Simulation summary

compound & symmetry & method & remark & result \\
\hline
Mg7Ag2In & P3m1, No. 156 & DFT (r2SCAN) & - & electronic density of states at the Fermi level N(EF) 0.35 per eV per atom \\
FeTiTaO6 & P42nm, No. 102 & r2SCAN+U & - & Fe spin moment magnitude (with SOC) 4.02 μB \\
scandium oxide fluoride (ScOF) & P41212, No. 92 & r2SCAN shifted to the HSE06 gap & - & E_onset (direct absorption, α = 1/μm) 6.50 eV; calculated absorption edge offset above Eg 0.36 eV; E_onset (direct absorption, α = 10/μm) 6.57 eV; direct absorption coefficient at 589 nm 0.00 per μm; theoretical maximum power conversion efficiency of a 0.5 μm thick solar cell from direct absorption 0.0 % \\
TiAgAl & Imma, No. 74 & DFT (r2SCAN) & - & Ti 3d electron count per atom (filled states) 2.8; occupied Ti 3d band centre relative to EF -1.24 eV; Ag 4d electron count per atom (filled states) 9.7; occupied Ag 4d band centre relative to EF -5.80 eV; Al 3p electron count per atom (filled states) 2.7; occupied Al 3p band centre relative to EF -3.30 eV \\
CaReN2 & P4/mmm, No. 123 & DFT (r2SCAN) & - & electronic density of states at the Fermi level N(EF) 0.25 per eV per atom \\
MgZrCr & P4/nmm, No. 129 & DFT (r2SCAN) & - & Cr–Cr nearest-neighbor distance 2.54 Å; closest Zr–Cr contact distance 2.89 Å; Mg–Mg nearest-neighbor distance 3.04 Å \\
La3SbAs2 & Immm, No. 71 & r2SCAN+rVV10 & - & G 40.1 GPa; Young's modulus (Y) 100 GPa; Poisson ratio 0.25; density ρ 6.10 g/cm3; bulk modulus B 65.8 GPa; A^U 0.97 \\
Zr2Ir & Pnma, No. 62 & DFT (r2SCAN) & - & Zr 4d electron count per atom (filled states) 3.0; occupied Zr 4d band centre relative to EF -2.32 eV; Ir 5d electron count per atom (filled states) 7.9; occupied Ir 5d band centre relative to EF -3.35 eV \\
NpCl5 & I4/m & r2SCAN+rVV10 & - & density of states effective mass for electrons 14 mₑ; conduction band effective density of states Nc at 300 K 1.3e+21 cm⁻³; energy separation to the next conduction band of the same spin 0.11 eV; hole density-of-states effective mass 22 mₑ; effective density of states in the valence band at 300 K 2.7e+21 cm⁻³; VB1–VB2 splitting in the spin channel of the VBM 0.20 eV \\
BaSr6Ca5 & C2/m, No. 12 & DFT (r2SCAN) & - & closest Sr–Ca contact distance 4.11 Å; Ca–Ca nearest-neighbor distance 4.17 Å; closest Ba–Ca contact distance 4.18 Å \\
Ag2BiO3 & Pnna, No. 52 & DFT (r2SCAN) & - & E_f -0.6 eV/atom \\
Ba2YRhO6 & Fm-3m, No. 225 & DFT (r2SCAN) & - & E_f -2.6 eV/atom \\
L21 TmCu2In & - & DFT (r2SCAN) & - & G 47.2 GPa; Young's modulus (Y) 122 GPa; Poisson ratio 0.30; density ρ 9.87 g/cm3; bulk modulus B 100 GPa; A^U 0.43 \\
La2ZnGa & P4/mmm, No. 123 & DFT (r2SCAN) & - & average partial charge on lanthanum by Bader partitioning 1.18 e; average partial charge on zinc by Bader partitioning -1.06 e; average partial charge on gallium by Bader partitioning -1.29 e \\
Pb3SnTe4 & Pm-3m, No. 221 & hybrid DFT (HSE06) & - & calculated band gap 0.4 eV \\
ScHfCu2Sn2 & P3m1, No. 156 & DFT (r2SCAN) & - & calculated energy gap including spin-orbit interaction 0.00 eV \\
La5RuZn2 & Pbam, No. 55 & DFT (r2SCAN) & - & width of the hyperbolic frequency range 0.00 eV; ⟨ε2^inter⟩ (800–2500 nm) 44 \\
NaCl-type manganese monotelluride & - & r2SCAN+rVV10 & - & net magnetic moment μ 0.0 μB per atom \\
Cu4(NH3)(CN2)2 & P63mc, No. 186 & r2SCAN shifted to the HSE06 gap & - & static refractive index n(0) 2.27; high-frequency dielectric constant 5.15; RI at 589 nm 2.43; birefringence in the long-wavelength limit 0.237; birefringence (λ = 589 nm) 0.203; Vd 9.3 \\
Rb3K3CrBr8 & C2/m, No. 12 & r2SCAN+U+rVV10 & - & density of states effective mass for electrons 5.4 mₑ; conduction band effective density of states Nc at 300 K 3.2e+20 cm⁻³; energy separation to the next conduction band of the same spin 1.31 eV; opposite-spin CB edge relative to the overall CB minimum 1.54 eV; effective mass of holes 24 mₑ; hole density-of-states effective mass 7.2 mₑ \\
C10H17Br2N3 & P21, No. 4 & r2SCAN + SOC & - & spin splitting of the valence band 19 meV; k-linear spin-splitting coefficient of the valence band 0.13 eV Å; SOC-induced conduction-band spin splitting 0.00 meV \\
Co3Si2 & P-3m1 & DFT (r2SCAN) & - & 11 component of the elastic stiffness tensor in Voigt notation 398 GPa; 12 component of the elastic stiffness tensor in Voigt notation 153 GPa; 13 component of the elastic stiffness tensor in Voigt notation 126 GPa; 33 component of the elastic stiffness tensor in Voigt notation 391 GPa; 44 component of the elastic stiffness tensor in Voigt notation 111 GPa; 14 component of the elastic stiffness tensor in Voigt notation -1.8 GPa \\
Bi3AsS6 & P21/m & hybrid DFT (HSE06) & - & calculated band gap 1.1 eV \\
NbRhGe & F-43m & DFT (r2SCAN) & - & Ge 4p electron count per atom (filled states) 3.0; occupied Ge 4p band center relative to the valence band maximum -2.68 eV \\
Cu2CdTe3O8Cl2 & P2/c, No. 13 & r2SCAN+U+rVV10 & - & average atomic basin volume of copper from Bader analysis 10.9 Å^3; average atomic basin volume of cadmium from Bader analysis 15.8 Å^3; average atomic basin volume of tellurium from Bader analysis 18.7 Å^3; average atomic basin volume of chlorine from Bader analysis 28.8 Å^3; average atomic basin volume of oxygen from Bader analysis 13.8 Å^3 \\
SrAg2GeF8 & P2/m, No. 10 & DFT (r2SCAN) & - & Ag 4d electron count per atom (filled states) 9.9; occupied Ag 4d band center relative to the valence band maximum -1.05 eV; Ge 4s electron count per atom (filled states) 0.5; occupied Ge 4s band center relative to the valence band maximum -9.49 eV; Ge 4p electron count per atom (filled states) 0.7; occupied Ge 4p band center relative to the valence band maximum -6.78 eV \\
PbTm2S4 & Pnma & r2SCAN shifted to the HSE06 gap & 4f levels left out & E_onset (direct absorption, α = 1/μm) 3.48 eV; calculated absorption edge offset above Eg 0.38 eV; E_onset (direct absorption, α = 10/μm) 3.77 eV; direct absorption coefficient at 589 nm 0.00 per μm; theoretical maximum power conversion efficiency of a 0.5 μm thick solar cell from direct absorption 1.3 % \\
MgGeS3 & P21/c & r2SCAN+rVV10 shifted to the HSE06 gap & - & E_onset (direct absorption, α = 1/μm) 3.75 eV; calculated absorption edge offset above Eg 0.19 eV; E_onset (direct absorption, α = 10/μm) 4.19 eV; direct absorption coefficient at 589 nm 0.00 per μm; theoretical maximum power conversion efficiency of a 0.5 μm thick solar cell from direct absorption 0.4 % \\
V2Ru5Ge & Pbam, No. 55 & DFT (r2SCAN) & - & imaginary part of the interband dielectric function at 0.5 eV 49; imaginary part of the interband dielectric function at 0.75 eV 48; imaginary part of the interband dielectric function at 1 eV 41; imaginary part of the interband dielectric function at 1.25 eV 45; imaginary part of the interband dielectric function at 1.5 eV 54; imaginary part of the interband dielectric function at 2 eV 50 \\
Cu3Ag2Zn4 & C2/m & DFT (r2SCAN) & - & width of the hyperbolic frequency range 0.00 eV; ⟨ε2^inter⟩ (800–2500 nm) 7.8 \\
Cs4Sc6CCl13 & I41/amd, No. 141 & r2SCAN+rVV10 & - & average atomic basin volume of cesium from Bader analysis 34.3 Å^3; average atomic basin volume of scandium from Bader analysis 11.0 Å^3; average atomic basin volume of carbon from Bader analysis 18.8 Å^3; average atomic basin volume of chlorine from Bader analysis 28.4 Å^3 \\
Mn2RhSi & I-4m2, No. 119 & DFT (r2SCAN) & - & Mn 3d electron count per atom (filled states) 5.7; occupied Mn 3d band centre relative to EF -3.23 eV; Rh 4d electron count per atom (filled states) 8.4; occupied Rh 4d band centre relative to EF -3.41 eV; Si 3p electron count per atom (filled states) 3.2; occupied Si 3p band centre relative to EF -4.48 eV \\